Q: What does r2SCAN on r2SCAN+rVV10 geometries give for the adsorbed product of the step O-SbCl2* + H2S → O-SbCl(SH)* + HCl (earlier: SbCl3 binds at O-H and loses Cl as HCl) on α-cristobalite SiO2(101) surface with 4.9 single silanol groups per nm² (coverage 0.61 per nm²) (remark: the product may have lower forms)?
A: The adsorbate-induced vacuum level shift relative to the adsorbate-free surface is 0.05 eV.

Q: What does r2SCAN on r2SCAN+rVV10 geometries give for reacted SiF4 (split into F3Si (on N and Si) and F (on Si)) on pristine β-Si3N4(0001) (coverage 0.67 per nm²) (remark: the surface is metastable, as it has a lower form; other products may be lower)?
A: The adsorbate-induced vacuum level shift relative to the adsorbate-free surface is -0.01 eV.